| Formula | Space group | System | Method | Result |
|---|---|---|---|---|
| BeCdSeTe | P3m1 | - | MACE-MPA-0 (machine-learned potential) | formation enthalpy -0.43 eV/atom |
| Zn$_{2}$Cd$_{4}$SSe$_{5}$ | P3m1 | -1% (0001) biaxial strain | r²SCAN | mean atomic volume 25.9 A^3/atom |
| intermetallic RhCo | R$\bar{3}$m | -3% (11$\bar{2}$0) biaxial strain | GGA-PBEsol | net magnetic moment μ 0.84 μB per atom |
| intermetallic TiWGa$_{6}$ | C2/m | - | GGA-PBEsol | density of states within about 0.2 eV of the Fermi energy 0.281 states/eV per atom |